NaRuO3 in R-3c, #167 | DFT (PBEsol) | mean density of states in a window of roughly ±0.2 eV centred on E_F 0.417 states/eV per atom | maximum spin magnetic moment on a single atom 0.909 μ_B
Nb5Mo3 in P4/mmm, #123, at 1.5 GPa | HSE12s | mean density of states in a window of roughly ±0.2 eV centred on E_F 0.732 states/eV per atom
L10 VIr in P4/mmm, #123, +1% biaxial strain in the (100) plane | hybrid DFT (HSE06) | mean density of states in a window of roughly ±0.2 eV centred on E_F 0.769 states/eV per atom | avg. Fermi velocity v_F 5.870 10⁵ m/s | elastic strain energy 4.847 meV/atom | mean in-plane normal stress in the tension-positive convention 5.763 GPa
BaAuPb3 in I4mm, #107, on the lattice of BaAuIn3 | MS0 | mean density of states in a window of roughly ±0.2 eV centred on E_F 0.363 states/eV per atom
GaBNSb in P3m1, #156, +3.6% biaxial strain in the (0001) plane | hybrid DFT (HSE06) | mean density of states in a window of roughly ±0.2 eV centred on E_F 0.096 states/eV per atom
YZrIn in P63/mmc | DFT (r2SCAN) | mean density of states in a window of roughly ±0.2 eV centred on E_F 1.399 states/eV per atom | direction-averaged ω_p 3.462 eV | Drude plasma frequency for light polarized in the basal plane 2.432 eV | ħω_p,c 4.912 eV | direction-averaged ρλ 12.59 10⁻¹⁶ Ω m² | basal-plane ρλ 22.27 10⁻¹⁶ Ω m²
PdNiGe2 in Pmc21, on the lattice of CoNiGe2 | hybrid DFT (HSE06) | mean density of states in a window of roughly ±0.2 eV centred on E_F 0.179 states/eV per atom
NbW3 in P4/mmm, #123 | DFT (LDA) | mean density of states in a window of roughly ±0.2 eV centred on E_F 0.410 states/eV per atom | avg. Fermi velocity v_F 7.817 10⁵ m/s